DFT results

| compound | symmetry | theory | Curie Weiss temperature [K] |
|---|---|---|---|
| RbBiMnCl$_6$ | No. 163 | r²SCAN+U+rVV10 | -1.3 |